tetragonal Ga4GeSb2Te in I-42m, No. 121 | r2SCAN+rVV10 | net magnetic moment 0.00 μB/atom